Calculated properties

According to HSE06, v_Ti in perovskite CaTiO3 [Pnma] (remark: further charges may be stable; By its imaginary polar vibration the perfect crystal would distort at 0 K, and these numbers are for the undistorted form) has a (2+/0) level relative to the valence band maximum of 1.35 eV, a (2+/0) level's depth below the conduction band minimum of 2.57 eV, a (0/4−) level relative to the valence band maximum of 1.62 eV and a (0/4−) level's depth below the conduction band minimum of 2.31 eV.